Computed values

Compound  Symmetry  Functional  Result
Sr2CaBN3  P4/mmm  DFT-r2SCAN  average volume per atom 17 A^3/atom
Tl2MgSnSe4  I-42m  r²SCAN+rVV10  magnetic moment per atom 0.0 Bohr magnetons per atom